crystal, symmetry, system, method, remark, result
PbSi2, P2/m, -, DFT-HSE06, -, density of states within about 0.4 eV of the Fermi level 0.077 states/eV per atom
Pd2InF8, C2/m, "under uniaxial strain of +1% in the [010] direction, other dimensions fixed", DFT-HSE06, -, "density of states within about 0.4 eV of the Fermi level 0.109 states/eV per atom; energy relative to the unstrained cell 0.660 meV/atom; uniaxial stress, positive in tension 1.488 GPa"
In6N2PAs3, P3m1, -, DFT-PBEsol, -, density of states within about 0.4 eV of the Fermi level 0.104 states/eV per atom; shear modulus (Hill average) 26.30 GPa; Young's modulus (Hill average) 69.98 GPa; elastic constant C11 102.4 GPa; elastic constant C12 49.50 GPa; elastic constant C13 45.45 GPa
Hf2TiCoV4Ge4, Amm2, at 10 GPa, DFT-PBEsol, -, density of states within about 0.4 eV of the Fermi level 0.712 states/eV per atom
BaMgPt2In, F222, -, DFT-HSE06, -, density of states within about 0.4 eV of the Fermi level 0.416 states/eV per atom
ZrCo2In, Immm, -, DFT-r2SCAN, -, density of states within about 0.4 eV of the Fermi level 0.763 states/eV per atom; spin polarisation near the Fermi level -13.98 %; highest zone-centre vibration of the computed cell 228.8 cm⁻¹; largest spin moment on one atom 0.925 μB
Nb3C2As, P63/mmc, -, DFT-r2SCAN, -, density of states within about 0.4 eV of the Fermi level 0.494 states/eV per atom
Ba2Al3NiGe4, C222, -, DFT-r2SCAN, doubtful: it relaxed to a cell whose proportions differ from the given one's by over 8%, density of states within about 0.4 eV of the Fermi level 0.432 states/eV per atom; shear modulus (Hill average) 22.35 GPa; Young's modulus (Hill average) 58.80 GPa; highest zone-centre vibration of the computed cell 331.1 cm⁻¹; energy of mixing from BaAl2Ge2 and BaNi2Ge2 in the I4/mmm structure 39.15 meV/atom; Poisson's ratio (Hill average) 0.316
Ti4Co7Ni, P2/m, P = 20 GPa, DFT-PBEsol, -, density of states within about 0.4 eV of the Fermi level 1.251 states/eV per atom
CoAlRuCu, I4/mmm, -, optB86b-vdW, -, density of states within about 0.4 eV of the Fermi level 0.980 states/eV per atom; spin polarisation near the Fermi level -27.63 %; largest spin moment on one atom 1.246 μB
Nb4Rh4Sn3Sb, P-43m, under biaxial strain of -0.5% in the (111) plane, DFT-PBEsol, -, "density of states within about 0.4 eV of the Fermi level 0.849 states/eV per atom; energy relative to the unstrained cell 0.781 meV/atom; mean in-plane stress, positive in tension -1.329 GPa"
W4AlB, I422, -, LAK, -, density of states within about 0.4 eV of the Fermi level 0.499 states/eV per atom
Co4Al3Ge, Pmmm, -, DFT-HSE06, -, density of states within about 0.4 eV of the Fermi level 0.284 states/eV per atom; spin polarisation near the Fermi level 3.57 %; largest spin moment on one atom 0.925 μB
V3Mo, C2/m, -, DFT-r2SCAN, -, density of states within about 0.4 eV of the Fermi level 1.196 states/eV per atom
CdAu2Ag6Zn3, C2/m, -, DFT-HSE06, -, density of states within about 0.4 eV of the Fermi level 0.230 states/eV per atom; energy of mixing from AuAg2Zn and CdAg2Zn in the P4/mmm structure 2.597 meV/atom
MnFeCo6B4, Amm2, -, rev-vdW-DF2, -, density of states within about 0.4 eV of the Fermi level 0.942 states/eV per atom; spin polarisation near the Fermi level -34.76 %; largest spin moment on one atom 2.412 μB